{"compound": "gaseous InFCl2", "system": "name: dichlorofluoroindium", "method": "G0W0@ωB97X-D3(BJ)//ωB97X-D3(BJ)", "remark": "not checked against measurements", "ionization energy of occupied level 2, counted from the highest, degenerate levels grouped [eV]": 12.4, "ionization energy of occupied level 3, counted from the highest, degenerate levels grouped [eV]": 12.7, "ionization energy of occupied level 4, counted from the highest, degenerate levels grouped [eV]": 13.2, "ionization energy of occupied level 5, counted from the highest, degenerate levels grouped [eV]": 14.1, "ionization energy of occupied level 6, counted from the highest, degenerate levels grouped [eV]": 14.3, "ionization energy of occupied level 7, counted from the highest, degenerate levels grouped [eV]": 14.4}
{"compound": "gaseous Ga(NEtMe)3", "system": "name: tris(ethylmethylamido)gallium", "method": "G0W0@ωB97X-D3(BJ)//ωB97X-D3(BJ)", "remark": "not checked against measurements", "ionization energy of occupied level 2, counted from the highest, degenerate levels grouped [eV]": 8.6, "ionization energy of occupied level 3, counted from the highest, degenerate levels grouped [eV]": 10.9, "ionization energy of occupied level 4, counted from the highest, degenerate levels grouped [eV]": 12.2, "ionization energy of occupied level 5, counted from the highest, degenerate levels grouped [eV]": 12.4, "ionization energy of occupied level 6, counted from the highest, degenerate levels grouped [eV]": 12.8, "ionization energy of occupied level 7, counted from the highest, degenerate levels grouped [eV]": 13.3}
{"compound": "gaseous Sn(SiCl3)Cl3", "system": "name: trichloro(trichlorosilyl)tin", "method": "G0W0@ωB97X-D3(BJ)//ωB97X-D3(BJ)", "remark": "not checked against measurements", "ionization energy of occupied level 2, counted from the highest, degenerate levels grouped [eV]": 12.0, "ionization energy of occupied level 3, counted from the highest, degenerate levels grouped [eV]": 12.4, "ionization energy of occupied level 4, counted from the highest, degenerate levels grouped [eV]": 12.5, "ionization energy of occupied level 5, counted from the highest, degenerate levels grouped [eV]": 12.9, "ionization energy of occupied level 6, counted from the highest, degenerate levels grouped [eV]": 12.9, "ionization energy of occupied level 7, counted from the highest, degenerate levels grouped [eV]": 13.5}
{"compound": "gaseous AlMe3(py)", "system": "name: trimethyl(pyridine)aluminium", "method": "G0W0@ωB97X-D3(BJ)//ωB97X-D3(BJ)", "remark": "not checked against measurements", "ionization energy of occupied level 2, counted from the highest, degenerate levels grouped [eV]": 10.6, "ionization energy of occupied level 3, counted from the highest, degenerate levels grouped [eV]": 10.8, "ionization energy of occupied level 4, counted from the highest, degenerate levels grouped [eV]": 11.6, "ionization energy of occupied level 5, counted from the highest, degenerate levels grouped [eV]": 12.6, "ionization energy of occupied level 6, counted from the highest, degenerate levels grouped [eV]": 13.0, "ionization energy of occupied level 7, counted from the highest, degenerate levels grouped [eV]": 13.1}